Simulation summary

formula, case, method, remark, O 1s binding energy relative to the average for oxygen in the defect-free film [eV]
InGaZnO4 in the amorphous state, "O atom (of a hydroxyl; neighbours Ga at 1.88 Å (which has 4 O), Zn at 2.10 Å (5 O), Zn at 2.23 Å (5 O); H at 0.973 Å; 0.97 Å from the defect) at interstitial H (charge +1; as a hydroxyl; nearest metals Ga at 2.4 Å, Zn at 2.5 Å, Zn at 2.7 Å, Zn at 2.8 Å and Ga at 2.9 Å)", LAK ΔSCF on r2SCAN geometries, "a learned potential made the glass; includes a lasting rearrangement of the glass; without the cell's charged background, about 0.2 eV higher per unit of positive charge", 1.93